DFT results

- Sr-Cu-Ag-Zn compound Sr$_6$CuAg$_5$Zn$_6$ in P$\bar{6}$2m, No. 189: WC (remark: doubtful: it includes the strain energy of another functional's geometry) formation enthalpy -0.17 eV atom⁻¹
- K$_2$N$_2$Cl in C2/m, No. 12: HSE06 hybrid DFT (remark: doubtful: it includes the strain energy of another functional's geometry) formation enthalpy -0.78 eV atom⁻¹
- Co-Ga-Al compound CoGa$_2$Al$_6$ in Immm, No. 71: TM (remark: doubtful: it includes the strain energy of another functional's geometry) formation enthalpy -0.09 eV atom⁻¹
- Rh4Ni in Immm: DFT (PBEsol) formation enthalpy 0.03 eV atom⁻¹
- strontium silver telluride (SrAg$_2$Te$_2$) in P$\bar{3}$m1, No. 164: SevenNet-l3i5 (machine-learned potential) formation enthalpy -0.76 eV atom⁻¹
- Co-Ni-Cu compound Co$_7$NiCu$_4$ in P3m1, No. 156: MACE-MPA-0 (machine-learned potential) formation enthalpy 0.04 eV atom⁻¹
- calcium copper arsenide (CaCuAs) in I4$_1$md, No. 109: HSE06 hybrid DFT (remark: doubtful: it includes the strain energy of another functional's geometry) formation enthalpy -0.86 eV atom⁻¹
- BaRhTeO6 in P312: r2SCAN meta-GGA formation enthalpy -1.60 eV atom⁻¹
- Ta-W-Mo compound Ta$_3$WMo$_2$ in P4/mmm, No. 123: optB88-vdW (remark: doubtful: it includes the strain energy of another functional's geometry) formation enthalpy -0.17 eV atom⁻¹
- SnPb$_4$S$_4$Te in R3m, No. 160: DFT-LDA (remark: doubtful: it includes the strain energy of another functional's geometry) formation enthalpy -0.59 eV atom⁻¹
- strontium silver oxide (Sr$_5$AgO$_6$) in C2/m, No. 12: MACE-MPA-0 (machine-learned potential) formation enthalpy -2.40 eV atom⁻¹
- NiSi in C2/m: PET-OMat-S (machine-learned potential) formation enthalpy -0.41 eV atom⁻¹; vs lab value: NiSi (Pnma): formation enthalpy -21.41 kcal/mol (298 K)
- Co-Cu-Al compound CoCu$_2$Al$_8$ in C2/m, No. 12: DFT-LDA (remark: doubtful: it includes the strain energy of another functional's geometry) formation enthalpy -0.19 eV atom⁻¹
- AlB2-type ZrB2 in P6/mmm: WC (remark: doubtful: it includes the strain energy of another functional's geometry) formation enthalpy -1.06 eV atom⁻¹; vs lab value: formation enthalpy -322.6 kJ/mol, or -1.115 eV/atom (single crystal, 298.15 K, recommended value)
- calcium scandium palladium germanide (Ca$_2$ScPd$_4$Ge$_3$) in P$\bar{4}$m2, No. 115: r²SCAN+rVV10 formation enthalpy -0.80 eV atom⁻¹
- CsRhSe2 in P-3m1: r2SCAN meta-GGA formation enthalpy -0.82 eV atom⁻¹
- ZrPd2Sb in P63/mmc: BEEF-vdW (remark: doubtful: it includes the strain energy of another functional's geometry) formation enthalpy -0.62 eV atom⁻¹
- ReW2Ni12 in I4/m: MACE-MPA-0 (machine-learned potential) formation enthalpy -0.09 eV atom⁻¹
- ScTi3 in Pmmn: PET-OMat-S (machine-learned potential) formation enthalpy 0.06 eV atom⁻¹
- SrCuAs in P-6m2: PET-OMat-S (machine-learned potential) formation enthalpy -0.77 eV atom⁻¹
- barium strontium tin sulfide (BaSr$_4$SnS$_6$) in C2/m, No. 12: r2SCAN meta-GGA formation enthalpy -2.09 eV atom⁻¹
- YSI in Pmmn, No. 59, atomically thin sheet, 1 layer: r²SCAN+D3(BJ)-ATM+SOC (remark: doubtful: it includes the strain energy of another functional's geometry) formation enthalpy -2.22 eV atom⁻¹
- BaZnO2 in Cmcm: DFT (PBEsol) formation enthalpy -2.10 eV atom⁻¹
- Sr-Ga compound Sr$_5$Ga$_2$ in C2/c, No. 15: DFT (PBEsol) formation enthalpy -0.22 eV atom⁻¹
- Al$_3$PAsSb in C222$_1$, No. 20: MACE-MPA-0 (machine-learned potential) formation enthalpy -0.40 eV atom⁻¹
- niobium cobalt gallium antimonide (Nb$_2$Co$_2$GaSb) in I$\bar{4}$2d, No. 122: r2SCAN meta-GGA formation enthalpy -0.40 eV atom⁻¹
- Mg$_2$Ge$_3$O$_8$ in P6$_3$mc, No. 186: r2SCAN meta-GGA formation enthalpy -2.17 eV atom⁻¹
- Gd-Au-In compound GdAu$_2$In in Fm$\bar{3}$m, No. 225: SevenNet-l3i5 (machine-learned potential) formation enthalpy -0.71 eV atom⁻¹
- RuAsSe in P21: r2SCAN meta-GGA formation enthalpy -0.52 eV atom⁻¹
- Ag-Cu compound Ag$_5$Cu$_4$ in I4/mmm, No. 139: BEEF-vdW (remark: doubtful: it includes the strain energy of another functional's geometry) formation enthalpy 0.07 eV atom⁻¹
- potassium sodium lithium phosphide (K$_8$Na$_3$LiP$_4$) in Imm2, No. 44: DFT (PBEsol) formation enthalpy -0.29 eV atom⁻¹
- AlB3N2P2 in Cm: rev-vdW-DF2 formation enthalpy -0.36 eV atom⁻¹